Calculated properties

We ran r2SCAN+U on CoSbAsO6 [P-31c] and found that its mean on-site interatomic force constant (IFC) for Co is 120 N/m, its mean on-site interatomic force constant (IFC) for Sb is 625 N/m, its mean on-site interatomic force constant (IFC) for As is 564 N/m and its mean on-site interatomic force constant (IFC) for O is 264 N/m.
We ran r2SCAN+rVV10 on CsGdZnSe3 [Cmcm] and found that its mean on-site interatomic force constant (IFC) for Cs is 28 N/m, its mean on-site interatomic force constant (IFC) for Gd is 122 N/m, its mean on-site interatomic force constant (IFC) for Zn is 92 N/m and its mean on-site interatomic force constant (IFC) for Se is 98 N/m.
We ran r2SCAN+rVV10 on YPaSe4 [C2/m] and found that its mean on-site interatomic force constant (IFC) for Y is 124 N/m, its mean on-site interatomic force constant (IFC) for Pa is 240 N/m and its mean on-site interatomic force constant (IFC) for Se is 98 N/m.
We ran r2SCAN+U on LiLa4CoO8 [Cmmm] and found that its mean on-site interatomic force constant (IFC) for Li is 86 N/m, its mean on-site interatomic force constant (IFC) for La is 184 N/m, its mean on-site interatomic force constant (IFC) for Co is 434 N/m and its mean on-site interatomic force constant (IFC) for O is 145 N/m.